Simulation summary

At the LDA level, MgPd3 (Pmmn) shows a density of states within about 0.2 eV of the Fermi level of 0.786 states/eV per atom. At the r²SCAN level, Ag₅Cr (C2/m, #12) shows a volume of 17.2 Å³/atom. At the HSE06 level, Sn₂In₄AgLiSr₂ (Amm2, #38) shows a density of states within about 0.2 eV of the Fermi level of 0.152 states/eV per atom. According to r²SCAN, MgZn2 (C2/c) (+1.5% biaxial strain in the (001) plane, other dimensions held) has a mean distance to the nearest neighbour of 2.729 Å, a shortest distance from Zn to its first shell of neighbours of 2.688 Å and a longest distance from Zn to its first shell of neighbours of 3.188 Å. At the LAK level, Hf4ScGaN2 (P-6m2) shows a density of states within about 0.2 eV of the Fermi level of 0.453 states/eV per atom. At the GFN1-xTB (tight binding) level, Ti3NbC2N2 (R-3m) (at 6 GPa) shows a volume of 8.9 Å³/atom. At the PBEsol level, Ni₂PtCo (P4/mmm, #123) shows an orbital moment of the most magnetic element of 0.077 μB, a Poisson's ratio (Hill average) of 0.296, a longitudinal speed of sound in a polycrystal of 5.404 km/s, a transverse speed of sound in a polycrystal of 2.908 km/s and an elastic Debye temperature of 425.9 K. At the rSCAN level, Ga₃Co₂Mn (P4/mmm, #123) (at 8 gigapascals) shows a computed band gap of 0.00 eV. According to PET-OMat-S (machine-learned potential), Ti3GaC (Pm-3m) has a bulk modulus of 149 GPa. At the PBEsol level, Ru₈Si (I4/mmm, #139) shows a bulk modulus of 311 GPa. At the LAK level, In2Ga3As5 (Imm2) shows a mean electron effective mass of 0.03 m_e. At the SevenNet-l3i5+D3(BJ) (machine-learned potential) level, sodium bisulfide (NaHS) (P4/nmm, #129) shows a formation energy of -0.75 eV/atom. Experiment gives NaHS (R-3m) a formation enthalpy of -236.4 kJ/mol, or -0.8167 eV/atom (298 K). According to PBEsol, Pb₅Mg₂S₅Se₂ (Cm, #8) has a hole mass (harmonic mean over directions) of 0.255 m_e. According to SOGGA, Ga₆InAs₆Sb (R3m, #160) (at 2 gigapascals) has a volume of 23.3 Å³/atom. According to BEEF-vdW, Sc2AsTe (R-3m) (+1% uniaxial strain along [11-20]) has a volume of 23.4 Å³/atom. According to LDA, Bi₂AuCuAg₄Te₈ (I4̄m2, #119) has a density of states within about 0.4 eV of the Fermi level of 0.594 states/eV per atom. According to HSE06, K2NiF4-type Ca2SiO4 (I4/mmm) (at 4 GPa) has a mean electron effective mass of 0.59 m_e. According to PBEsol, MnGa₄CuSe₈ (R3m, #160) has a volume of 21.0 Å³/atom. At the PBEsol level, PtNi₃La₄O₁₀ (P1̄, #2) (-3% biaxial strain parallel to (001)) shows a net magnetic moment of 0.17 μB/atom. According to r²SCAN, PtNi₃Rh₄Ge₄ (P4̄3m, #215) (at 6 gigapascals) has a volume of 14.3 Å³/atom. According to PBEsol, monoclinic sodium azide has a computed smallest direct gap of 4.328 eV. At the LDA level, Bi₃Cd₄Rb (P4/mmm, #123) shows a density of states within about 0.2 eV of the Fermi level of 0.206 states/eV per atom. According to PET-OMat-S (machine-learned potential), Ir₁₃Fe₃ (Amm2, #38) has a lowest optical phonon at the zone centre (negative if imaginary) of 84.43 cm⁻¹. According to HSE06+D3, Be2Br3I (Cm) has a mean distance from the Br site to its 2 nearest neighbours of 2.183 Å.